Sn₂ZrS₆ [P3̄1m], two-dimensional (2D) nanosheet, 2-layer-thick film by rVV10 => electron effective mass 0.42 electron masses
Zn₂AgMg [I4̄m2], (1 0 0) face, film thickness 4.1 Å by HISS (remark: doubtful) => work function 3.73 eV
Cu₃Ag₂Co [P3̄m1] by PBEsol+SOC => density of states within about 0.2 eV of the Fermi level 0.562 states/eV per atom, largest spin moment on one atom 1.652 μB, largest orbital moment on one atom, in size 0.109 μB
LaTaO4 [I41/a], (001) surface, 8.6 Å film by DFT-r2SCAN => electron affinity 2.29 eV
GaZn₃Cu [Cmcm], (1 0 0) face, film thickness 4.3 Å by DFT (LDA) => calculated band gap 0.00 eV
ordered Sr₀.₅Ca₁.₅Si [Pmc2₁] by B3PW91 => calculated band gap 1.27 eV
Mo₄W₃Ta₄ [C2/m], (1 1 0) face, film thickness 4.4 Å by DFT-r2SCAN => work function 4.46 eV
NaH₃O₂ [Pbca], two-dimensional (2D) nanosheet, thickness 1 layer by HISS => calculated band gap 6.65 eV
Zr₅Te₄ [I4/m], (0 0 1) face, film thickness 7.6 Å by HISS => calculated band gap 0.00 eV
Ga₅Mn₆ [P6₃/mmc], neutral Hᵢ center, 44-site supercell by r2SCAN+rVV10 => density of states within about 0.4 eV of the Fermi level 0.570 states/eV per atom, spin polarisation near the Fermi level -42.56 %, net spin moment of the cell 81.64 μB, largest spin moment on one atom 3.649 μB
Cu₃Au₂Pt₂ [P1̄] by DFT-PBEsol (remark: doubtful: it relaxed to a cell whose proportions differ from the given one's by over 8%) => elastic Debye temperature 236.3 K
AlAuMgCa [C2/m], (1 0 0) face, film thickness 10.3 Å by TASK => work function 1.81 eV
TiNbWAl [F-43m], (110) surface, 6.7 Å film by DFT-r2SCAN => work function 4.51 eV
CdSnGe2O7 [Imma], neutral Sn-on-Cd antisite, 44-atom cell, from the pure elements by DFT-PBEsol => formation energy 0.63 eV
Sn₂Pd₄La [P4₂/mnm], (0 0 1) face, film thickness 4.2 Å by rev-vdW-DF2 => density of states within about 0.2 eV of the Fermi level 1.045 states/eV per atom
CuPd₇As₂ [I4/mmm], (1 0 0) face, film thickness 4.0 Å by DFT-r2SCAN (remark: doubtful) => density of states within about 0.2 eV of the Fermi level 0.366 states/eV per atom
Al₇Ni₅Ca [Imm2], neutral Ca_{Al} center (next to 5 Al, 2 Ca and 5 Ni), 26-site supercell by DFT-r2SCAN => density of states within about 0.4 eV of the Fermi level 0.454 states/eV per atom
V₇Ti [R3̄m], neutral Va_{V} center (next to 1 Ti and 7 V), 32-atom simulation cell, Ti-rich chemical potentials by DFT-PBEsol => formation energy 2.09 eV
Sr₄SbAsBr₂ [I4̄m2] by DFT-PBEsol => formation energy -1.59 eV per atom
delafossite CuScO₂ [R3̄m], Fe_{Cu} center, on 1 of 7 sublattice sites by DFT-r2SCAN => lattice constant a 3.217 Å, lattice constant c 17.05 Å, mean distance from the doped site to its 2 nearest neighbours 1.832 Å, change in volume per atom 0.206 %
Ir₈Mo, (100)-oriented film, around 8 Å thick, {110} surface in the parent cubic setting, substitutional Pt on the outermost Ir sites by DFT-HSE06 => density of states within about 0.2 eV of the Fermi level 0.774 states/eV per atom
NbHf₃C₄ [Cmmm], neutral Vac_{Hf} center (site 1 of 2), relative to the pure elements, supercell of 32 atoms by PET-OMAD-S (machine-learned potential) (remark: doubtful: the cell's symmetry or starting geometry may have kept it from a lower structure) => formation energy 7.87 eV
In₂Ti₆O [Fm3̄m] by DFT-PBEsol => volume 15.6 Å³ per atom
Cr₃Mo₄ [I4/mmm], Fe_{Cr} center (8-fold site), on 1 of 15 sublattice sites by PET-OMat-S (machine-learned potential) => substitution energy 0.45 eV
SnW2MoS8 [Pmm2], Sb substituting for W (site 1 of 2), 1 in 4 by PET-OMAD-S (machine-learned potential) (remark: doubtful: it includes the strain energy of another functional's geometry) => substitution energy 3.95 eV
AlGa₄InSb₆ [Cm], (0 1 0) face, film thickness 19.6 Å by DFT-PBEsol => calculated smallest direct gap 0.685 eV
AlMoW₂ [Ama2], Fe_{Mo} center, on 1 of 8 sublattice sites by r2SCAN+rVV10 => density of states within about 0.4 eV of the Fermi level 0.451 states/eV per atom
Ac₂NOCl [P3m1], I_{Cl} center, on 1 of 9 sublattice sites by optPBE-vdW => substitution energy 1.39 eV
V₃TiC₂P₂ [P3m1], neutral Va_{V} center (site 2 of 3), 32-site supercell by TASK => density of states within about 0.4 eV of the Fermi level 0.376 states/eV per atom
WV₂Si₆ [C222], (0 0 1) face, film thickness 19.1 Å by DFT-r2SCAN => surface energy 2.23 J/m²
TiPdNi4 [F-43m], neutral Ni vacancy, 24-atom cell by DFT-PBEsol => density of states within about 0.4 eV of the Fermi level 1.206 states/eV per atom, spin polarisation near the Fermi level -9.31 %, net spin moment of the cell 1.835 μB, largest spin moment on one atom 0.182 μB
Nb2GaC [R-3m], (11-20) surface, 6.2 Å film by PET-OMat-S (machine-learned potential) => surface energy 2.25 J/m²